Computed values

Task: estimate the DFT code (PBEsol) result for InP: InP with 1 P, 1 Si, 1 Zn and 1 H added, and 2 In removed, structure cbc7d1.
Answer: E − E_initial -2.82 eV

Task: estimate the r2SCAN+rVV10 result for trigonal PbMg2I6 (space group P-3m1).
Answer: V/N 41.5 A^3/atom

Task: estimate the HSE06 hybrid DFT result for orthorhombic RbYZnSe3 (space group Cmcm).
Answer: theoretical electronic band gap 3.08 eV

Q: What does r2SCAN+rVV10 give for monoclinic Li2ThTe3 (space group C2/m)?
A: The volumetric mass density is 5.94 g/cm3, the formation energy ΔEcp relative to the most competing phases is 12 meV per atom and the cohesive energy Ec is 4.14 eV/atom.

Q: What does VASP (PBEsol with hybrid band edges) give for SnSe, doped with 10^18.83 cm⁻³ Na, grown at 495 °C with anion share 1?
A: The log10 p (cm^-3) is 19.13, the decimal logarithm of the compensation charge density in cm⁻³ is 14.04, the base-10 logarithm of the equilibrium solubility in cm⁻³ is 20.04 and the chemical-potential supersaturation is -0.346 eV.

Task: estimate the HSE06 hybrid DFT result for orthorhombic TlCaI3 (space group Pnma).
Answer: theoretical Eg (direct) 3.88 eV

Q: What does VASP (RPBE) give for the Pd/Pt(111) overlayer system at 200 °C with +2% applied strain?
A: The minimum site-exchange energy with the second layer is -0.04 eV, the ΔE_ads(CO) is -1.55 eV, the metal–CO stretching frequency for on-top CO is 450 1/cm and the C–O stretching frequency of atop CO is 2062 1/cm.

Q: What does r2SCAN meta-GGA give for cubic ZrPtSi (space group F-43m)?
A: The volumetric mass density is 9.17 g/cm3, the formation energy ΔEcp relative to the most competing phases is 94 meV per atom and the cohesive energy Ec is 6.49 eV/atom.

Q: What does VASP (PBEsol with hybrid band edges) give for lithium-doped CuI with a dopant concentration of 10^15.1 cm⁻³, grown at 280 °C and anion share 0.86?
A: The log10 p (cm^-3) is 19.09, the acceptor energy level is 0.150 eV, the decimal logarithm of the compensation charge density in cm⁻³ is 17.33, the base-10 logarithm of the equilibrium solubility in cm⁻³ is 21.33 and the chemical-potential supersaturation is -0.684 eV.

Task: estimate the r2SCAN meta-GGA result for a nitrogen substitutional on oxygen (N(O)) in scheelite-type PbThV2O8 (space group I-4).
Answer: acceptor-related photoluminescence bandwidth (room temperature) 0.64 eV and defect Huang-Rhys factor S 11.6

Q: What does r2SCAN meta-GGA give for orthorhombic LaRh3Si2 (space group Imma)?
A: The volumetric mass density is 8.49 g/cm3, the formation energy ΔEcp relative to the most competing phases is -55 meV per atom, the cohesive energy Ec is 6.04 eV/atom and the density of states at the Fermi energy is 0.16 per eV per atom.

Q: What does r2SCAN meta-GGA give for the (111) facet of cubic LiScRuGe (space group F-43m)?
A: The surface energy γ is 0.95 J m⁻².